Br-terminated Si(100)-(2×1) (one Br per dimer atom), one impact of a neutral 50 eV Ar atom, incident at 30° from the normal, on a line that passes 1.79 Å from Br 2.1 Å above the top and 1.40 Å from Si at the top, slab at 0 K, at the moment of the greatest force on the projectile | RPBE on r2SCAN geometries (remark: not checked against measurements; one trajectory, not a mean) | potential energy with respect to the substrate at rest and the projectile at infinite separation: 25.57 eV